DFT results

formula  case  functional  remark  result
non-crystalline Hf<sub>2</sub>Si<sub>2</sub>O<sub>5</sub>N<sub>2</sub>  reaction Hf-O + HCl → Hf-Cl + H-O of one molecule with one Hf-O bond, at one 2.33 Å bond picked as typical, with the attacked Hf bonded to 5 O and 3 N, and the leaving O to 1 Si and 2 Hf at angles of 92° and 100° to the bond, in the product  r2SCAN+rVV10  a learned potential made the glass; other bonds change too; the molecule falls apart with no barrier  internuclear distance r between the attacked hafnium and the leaving oxygen 2.97 Å; distance of the molecule's chlorine atom from the attacked hafnium atom 2.65 Å; distance between the Cl of the molecule and the transferred H 2.35 Å; distance between the leaving O and the transferred H 0.97 Å
non-crystalline La<sub>2</sub>Hf<sub>2</sub>O<sub>7</sub>  reaction Hf-O + NH3 → Hf-NH2 + H-O of one molecule with one Hf-O bond, representative Hf–O bond of 2.02 Å, attacked Hf 6-coordinated by O, leaving O bonded to 2 Hf and 1 La at 104° and 138° to the bond, reactant complex with the molecule alongside  r2SCAN+rVV10  a learned potential made the glass; other bonds change too  internuclear distance r between the attacked hafnium and the leaving oxygen 2.03 Å; distance of the molecule's nitrogen atom from the attacked hafnium atom 3.20 Å; distance between the N of the molecule and the transferred H 1.02 Å; distance between the leaving O and the transferred H 2.16 Å
non-crystalline HfSiO<sub>4</sub>  reaction Hf-O + H2S → Hf-SH + H-O of one molecule with one Hf-O bond, at one 2 Å bond picked for a low transition state, with the attacked Hf bonded to 6 O, and the leaving O to 1 Si and 1 Hf at an angle of 164° to the bond, with the molecule beside it, before it reacts  r2SCAN+rVV10  a learned potential made the glass; other bonds change too  internuclear distance r between the attacked hafnium and the leaving oxygen 2.02 Å; distance of the molecule's sulfur atom from the attacked hafnium atom 3.15 Å; distance between the S of the molecule and the transferred H 1.35 Å; distance between the leaving O and the transferred H 2.94 Å